crystal	case	method	minimum Ti-Ti interatomic distance in the cluster [Å]	shortest bond length to surface Rh [Å]	Bader net charge on the supported cluster (positive = electron-deficient) [e]	Hirshfeld net spin population N↑ − N↓ of the cluster [μ_B]	E_adh (vs. isolated cluster at its as-adsorbed geometry, positive if bound) [eV]
6-atom titanium cluster on the (111) surface of rhodium	most stable structure that is 3D or stands on the surface	GGA-PBEsol	2.46	2.23	4.28	2.2	22.97